Computed values

At the PBE+D3(BJ) level, ordered W0.25Mo0.75S2 (Pmm2) (-1.5% biaxial strain in the (010) plane) shows a ΔE vs. the undeformed cell of 7.567 meV atom⁻¹ and an average in-plane normal stress (+ tensile, − compressive) of -4.569 GPa. At the r2SCAN level, Sr3ZrTi2O9 (Cmmm) (-2.25% biaxial strain in the (001) plane) shows a ΔE vs. the undeformed cell of 17.39 meV atom⁻¹ and an average in-plane normal stress (+ tensile, − compressive) of -9.888 GPa. According to PBE, cubic lanthanum aluminate (Pm-3m) (-2% biaxial strain in the (111) plane) has a ΔE vs. the undeformed cell of 13.18 meV atom⁻¹ and an average in-plane normal stress (+ tensile, − compressive) of -9.591 GPa. According to rev-vdW-DF2, ZnPb2SnO5 (P3m1) (+0.8% biaxial strain in the (0001) plane) has a ΔE vs. the undeformed cell of 1.231 meV atom⁻¹ and an average in-plane normal stress (+ tensile, − compressive) of 1.659 GPa. According to r²SCAN+D3(BJ), In2Ga2Se3Te (P3m1) (-2.4% biaxial strain in the (0001) plane, other dimensions held) has a ΔE vs. the undeformed cell of 11.26 meV atom⁻¹ and an average in-plane normal stress (+ tensile, − compressive) of -2.687 GPa. At the Tersoff (force field) level, 4H-Ge (P63/mmc) (+1.5% biaxial strain in the (10-10) plane) shows a ΔE vs. the undeformed cell of 5.391 meV atom⁻¹ and an average in-plane normal stress (+ tensile, − compressive) of 2.484 GPa. At the PBEsol level, wurtzite boron nitride (+2% biaxial strain in the (10-10) plane) shows a ΔE vs. the undeformed cell of 14.23 meV atom⁻¹ and an average in-plane normal stress (+ tensile, − compressive) of 19.11 GPa. At the PET-OMat-S (machine-learned potential) level, AlGaNP (Pm) (+1.5% shear strain between [001] and [100]) shows a ΔE vs. the undeformed cell of 0.588 meV atom⁻¹ and a shear component of the stress tensor of 0.769 GPa. At the PBE0 level, Al3AsSb2 (P3m1) (+1.5% biaxial strain in the (11-20) plane) (remark: doubtful: it includes the strain energy of another functional's geometry) shows a ΔE vs. the undeformed cell of 10.02 meV atom⁻¹. According to SevenNet-l3i5 (machine-learned potential), Ag4TeO5 (P-1) (+2% biaxial strain in the (010) plane, other dimensions held) has a ΔE vs. the undeformed cell of 4.318 meV atom⁻¹ and an average in-plane normal stress (+ tensile, − compressive) of 2.203 GPa. At the PBEsol level, ordered Sc0.5In0.5N (R-3m) (+2% biaxial strain in the (0001) plane) shows a ΔE vs. the undeformed cell of 12.21 meV atom⁻¹ and an average in-plane normal stress (+ tensile, − compressive) of 8.158 GPa. According to PBEsol, In6AlAs7 (Cm) (-0.8% uniaxial strain along [100]) has a ΔE vs. the undeformed cell of 0.281 meV atom⁻¹ and a uniaxial stress (+ tensile, − compressive) of -0.396 GPa. According to SevenNet-0 (machine-learned potential), cobalt aluminide (CoAl) (Cm) (-1% biaxial strain in the (010) plane) (remark: doubtful: it relaxed to a cell whose proportions differ from the given one's by over 8%) has a ΔE vs. the undeformed cell of 1.083 meV atom⁻¹ and an average in-plane normal stress (+ tensile, − compressive) of -1.400 GPa. According to MACE-MPA-0 (machine-learned potential), Pb2BiNbO6 (Amm2) (-2% biaxial strain in the (010) plane) has a ΔE vs. the undeformed cell of 3.842 meV atom⁻¹ and an average in-plane normal stress (+ tensile, − compressive) of -1.789 GPa. At the MACE-MPA-0 (machine-learned potential) level, ordered Sn0.25Si0.25Ge0.5 (P3m1) (+3% uniaxial strain along [1-100]) shows a ΔE vs. the undeformed cell of 4.842 meV atom⁻¹ and a uniaxial stress (+ tensile, − compressive) of 2.010 GPa. According to PBEsol+D3, ordered Na0.5Li0.5S (P3m1) (+0.5% biaxial strain in the (0001) plane) has a ΔE vs. the undeformed cell of 0.251 meV atom⁻¹ and an average in-plane normal stress (+ tensile, − compressive) of 0.425 GPa. At the r2SCAN level, Ti3MoN2 (Imm2) (-2% biaxial strain in the (100) plane) shows a ΔE vs. the undeformed cell of 6.746 meV atom⁻¹ and an average in-plane normal stress (+ tensile, − compressive) of -4.317 GPa. At the LDA level, InGaN2 (P3m1) (-1% biaxial strain in the (10-10) plane) shows a ΔE vs. the undeformed cell of 2.618 meV atom⁻¹ and an average in-plane normal stress (+ tensile, − compressive) of -3.129 GPa. According to rigid-ion Morse (force field), Ba3ZrTi2O9 (P4/mmm) (+3% shear strain between [100] and [001]) has a ΔE vs. the undeformed cell of 4.181 meV atom⁻¹ and a shear component of the stress tensor of 3.302 GPa. At the GFN1-xTB (tight binding) level, ordered Ga1.5Al0.5O3 (Cm) (+0.75% uniaxial strain along [001]) shows a ΔE vs. the undeformed cell of 0.332 meV atom⁻¹ and a uniaxial stress (+ tensile, − compressive) of 1.297 GPa. According to PET-OMat-S+D3(BJ) (machine-learned potential), cadmium pyroantimonate (Cd2Sb2O7) (Fd-3m) (-3% biaxial strain in the (001) plane) has a ΔE vs. the undeformed cell of 21.40 meV atom⁻¹ and an average in-plane normal stress (+ tensile, − compressive) of -9.336 GPa. At the SevenNet-l3i5 (machine-learned potential) level, Ti6GaAs (P-6m2) (-2% biaxial strain in the (0001) plane) shows a ΔE vs. the undeformed cell of 7.648 meV atom⁻¹ and an average in-plane normal stress (+ tensile, − compressive) of -4.141 GPa. According to PET-MAD-S 1.6 (machine-learned potential), ThCr2Si2-type BaRh2As2 (I4/mmm) (+1% uniaxial strain along [100]) has a ΔE vs. the undeformed cell of 0.661 meV atom⁻¹ and a uniaxial stress (+ tensile, − compressive) of 1.053 GPa. At the r2SCAN level, ordered AlP0.5As0.5 (R3m) (-2.4% biaxial strain in the (0001) plane) shows a ΔE vs. the undeformed cell of 15.27 meV atom⁻¹ and an average in-plane normal stress (+ tensile, − compressive) of -4.820 GPa. According to MACE-MPA-0+D3(BJ) (machine-learned potential), wurtzite aluminum antimonide (+1.5% biaxial strain in the (0001) plane, other dimensions held) has a ΔE vs. the undeformed cell of 5.473 meV atom⁻¹ and an average in-plane normal stress (+ tensile, − compressive) of 1.941 GPa. At the PET-OMat-S (machine-learned potential) level, M'-type yttrium tantalate (+2% uniaxial strain along [010], other dimensions held) shows a ΔE vs. the undeformed cell of 1.987 meV atom⁻¹ and a uniaxial stress (+ tensile, − compressive) of 2.379 GPa. According to rev-vdW-DF2, BaPbO2 (Pma2) (+1% uniaxial strain along [100]) has a ΔE vs. the undeformed cell of 0.479 meV atom⁻¹ and a uniaxial stress (+ tensile, − compressive) of 0.885 GPa. According to PET-OMat-S (machine-learned potential), xifengite (Fe5Si3) (-2.4% biaxial strain in the (0001) plane) has a ΔE vs. the undeformed cell of 16.16 meV atom⁻¹ and an average in-plane normal stress (+ tensile, − compressive) of -9.771 GPa. At the PBE level, Ni3Au2Cd3 (Pmmm) (+1.6% biaxial strain in the (001) plane) shows a ΔE vs. the undeformed cell of 3.168 meV atom⁻¹ and an average in-plane normal stress (+ tensile, − compressive) of 1.897 GPa. At the r2SCAN level, ordered W0.75Mo0.25O3 (P4/mmm) (+2.25% shear strain between [100] and [001]) shows a ΔE vs. the undeformed cell of 1.575 meV atom⁻¹ and a shear component of the stress tensor of 1.626 GPa. According to Stillinger-Weber (force field), ordered CdS0.5Se0.5 (P-4m2) (+4.5% biaxial strain in the (001) plane, other dimensions held) has a ΔE vs. the undeformed cell of 41.30 meV atom⁻¹ and an average in-plane normal stress (+ tensile, − compressive) of 5.172 GPa. According to PET-OMat-S (machine-learned potential), Fe5B2P (I4/mcm) (+4.5% biaxial strain in the (001) plane) has a ΔE vs. the undeformed cell of 33.27 meV atom⁻¹ and an average in-plane normal stress (+ tensile, − compressive) of 12.14 GPa.